According to r²SCAN, silver beryllium tin sulfide (Ag$_{2}$BeSnS$_{4}$) (I$\bar{4}$, no. 82) has a DOS-weighted average of E − E$_{VBM}$ over occupied S 3p states of -3.05 eV. At the r2SCAN+rVV10 level, ordered InSe$_{0.75}$S$_{0.25}$ (Pmn2$_{1}$, no. 31) shows a DOS-weighted average of E − E$_{VBM}$ over occupied S 3p states of -3.15 eV. According to r2SCAN+rVV10, potassium lithium indium bromide (KLiInBr$_{3}$) (P2$_{1}$/m, no. 11) has a DOS-weighted average of E − E$_{VBM}$ over occupied Br 4p states of -2.24 eV. At the r2SCAN+rVV10 level, rubidium sodium indium chloride (Rb$_{2}$NaInCl$_{6}$) (Fm$\bar{3}$m, no. 225) shows a DOS-weighted average of E − E$_{VBM}$ over occupied Cl 3p states of -1.12 eV.